At the transition-state theory on PBE0-D3(BJ) level, the gas-phase reaction Ba(OEt)2 → Ba(OH)(OEt) + C2H4 (remark: not checked against measurements) shows a log10 of the HPL rate constant k∞ in s⁻¹ at 200 °C of -13.9, a log10 of the HPL rate constant k∞ in s⁻¹ at 300 °C of -9.1 and a log10 of the HPL rate constant k∞ in s⁻¹ at 400 °C of -5.7.

At the r2SCAN meta-GGA level, layered hexagonal phase of AlN containing magnesium at 16.7% and tantalum at 8.33% of the cation sites, constrained to stay flat (wz (0001) in-plane lattice, ε∥ = +2%, 1 SQS, Al₃₆Mg₈Ta₄N₄₈) (remark: not checked against measurements) shows an energy difference from the wurtzite film, E − E_film(wurtzite) of 190.7 meV per formula unit.

According to PBE0-D3(BJ)//ωB97X-D3(BJ), gaseous Se(NMe2)⁺ (singlet, cation of: (dimethylamido)selenium) has a singlet–triplet electronic energy gap (ET − ES) of 0.34 eV.

At the r²SCAN on PBEsol geometries level, vacancies created by randomly removing Zr atoms in ZrSi₂ (zirconium disilicide) (Cmcm, no. 63) (Zr-site fraction 18%, overall site fraction 5.9/100) shows a N(EF) of 0.27 states/(eV atom).

According to r²SCAN+rVV10//rev-vdW-DF2, MoCl adsorbed on Mo/N-terminated β-Mo2N(001) (remark: the same calculation in rev-vdW-DF2 missed its lab check) has an E_f [reference phases: Mo(s), HCl(g), H₂(g)] of -0.40 eV.

According to r²SCAN+rVV10, a full inhibitor layer of 3-hexyne (bound by hexyne → C6H9* + ½ H2) on bare Pt(111) surface (3.0 molecules per nm² in a 1.67 nm² surface cell) has a mean d_C-Pt at the adsorbate-surface interface of 2.10 Å, a mean Q_Bader of a molecule's largest adsorbed fragment of -0.19 e and a difference in cell dipole moment, inhibited minus uninhibited surface (positive if its positive end points outward) of 2.10 e Å.

According to r²SCAN+rVV10, a C atom (bonded to H, 2 C and W; one of 10 alike) of gaseous bis(cyclopentadienyl)dihydridotungsten (WCp2H2) (free gas-phase molecule) has a bonded C–H distance of 1.08 Å, a length of the C–C bond of 1.44 Å and a bonded C–W distance of 2.22 Å.

According to r²SCAN-D4//ωB97X-D3(BJ), dissociative electron ionisation of an isolated SiF₃(OAc) molecule into SiF₂(OAc)⁺, atomic fluorine and 2 outgoing electrons (remark: not checked against measurements) has an Eth (thermochemical, 0 K) of 13.35 eV.

At the TASK level, interstitial oxygen near the interface between amorphous Al₂O₃ and the underlying amorphous InGaZnO₄ (2.3 Å from interface 1 in a-InGaZnO₄, bonded to 2 O for q = +2 and to 2 Ga + 1 Zn for q = -2) (remark: one site in one model; one charge is only metastable; the glass itself may hold the carrier; includes a wider rearrangement of the stack; the defect moves or rebonds away from this site; the same calculation in HSE06 missed its lab check) shows a defect level (+2/0) above EV of a-InGaZnO₄ of -0.20 eV.

According to HSE06 hybrid DFT, a Ge dangling bond (backed by two Si and one Ge) near the interface of SiO2 on relaxed Si0.75Ge0.25(001) (1.4 Å into the Si0.75Ge0.25 from interface 1, total charge 0, reaction: Ge• + H2 → Ge-H + H) (remark: one path at one site in one model; the released atom ends up bonded, not free; an end point may not be fully relaxed; the reactants have a lower arrangement; this method missed its lab check) has an initial-state energy on the reaction path, measured from the bare neutral dangling bond and isolated H₂ of 0.32 eV.

At the PBE0-D3(BJ) level, the gas-phase reaction CF2CCHC(CF2)OH → CF2CCHC(CF2)O + H shows an enthalpy of reaction at 298 K of 328.5 kJ mol⁻¹ and an entropy of reaction at 298 K and 1 bar of 120 J/(mol K).

According to r2SCAN meta-GGA, polar orthorhombic (Pca21) ZrO2 with Sc on 6.25% of the cation sites and compensating vacancies on 1.56% of the O sites ((001) film at +3% biaxial strain, one quasi-random Zr30Sc2O63 cell, single domain, axis 1 the long one and 3 along the polarization as counted from fluorite) (remark: not checked against measurements) has a stiffness tensor element c44 of 69 GPa, a stiffness tensor element c55 of 30 GPa and a stiffness tensor element c66 of 68 GPa.